Simulation summary

According to r²SCAN+D3(BJ), the (100) surface of MgBeSn2As4 (space group I-4) (14.4 Å film) has a specific surface energy of 1.0 J m-2.